r2SCAN run on LaAsS [I4/mmm, No. 139] finished: lightness in the CIE L*a*b* color space = 65, color coordinate a* = 22, color parameter b* = 10, CIELAB chroma C* = 24
r2SCAN run on Pd₄ScSb [C2/m, No. 12] finished: lightness in the CIE L*a*b* color space = 74, color coordinate a* = 1, color parameter b* = 0.00, CIELAB chroma C* = 1
r2SCAN run on PdRh₄Ni [P4/mmm, No. 123] finished: lightness in the CIE L*a*b* color space = 90, color coordinate a* = 0.00, color parameter b* = 2, CIELAB chroma C* = 2
r2SCAN run on YScCuAg [P4mm] finished: lightness in the CIE L*a*b* color space = 73, color coordinate a* = -2, color parameter b* = 13, CIELAB chroma C* = 13